Simulation summary

MnCo3Ni3 (P63/m) was studied in r2SCAN meta-GGA, where its electronic density of states near the Fermi level (within about 0.4 eV) equals 0.857 states/eV per atom, its spin polarization P close to the Fermi level equals -61.34 % and its maximum local spin moment equals 3.466 μ_B.

Within r2SCAN meta-GGA, Ga substituting for Sn in HfZrSn (P4/nmm) (1 in 8) is found to have an electronic density of states near the Fermi level (within about 0.4 eV) of 0.756 states/eV per atom.